Within DFT (r2SCAN), the Ni_Al substitution at the CSL Σ7 (321)[-111] symmetric tilt boundary in RuAl (CsCl structure) (lowest-energy site, one solute atom per 1.00 nm²) is found to have a minimum Ni-Ru distance from the solute of 2.49 Å, a minimum Ni-Al distance from the solute of 2.59 Å, a Bader charge of the Ni solute of -0.12 e, a Hirshfeld magnetic moment on the Ni solute atom of 0.00 μ_B and a V<sub>Voronoi</sub> of the Ni solute of 13.2 Å^3.